| Formula | Symmetry | Theory | Result |
|---|---|---|---|
| ScIr2B2 | I4/mmm | r2SCAN | real part of the relative permittivity at 633 nm 3.9; ε2 at 633 nm 13 |
| Ca₂Ni₂Ag | No. 71 | r2SCAN | CIELAB lightness L* 78; a* -2; b* 0.00; CIELAB chroma C* 2 |
| Cm(SO₄)(OH) | No. 14 | r2SCAN | size of the spin moment μS per curium atom with spin-orbit interaction included 6.30 μB |
| Sr₂NiCuSb₂ | No. 187 | r²SCAN+rVV10 | Bader volume averaged over Sr sites 19.7 Å3; Bader volume averaged over Ni sites 20.8 Å3; Bader volume averaged over Cu sites 20.0 Å3; Bader volume averaged over Sb sites 35.9 Å3 |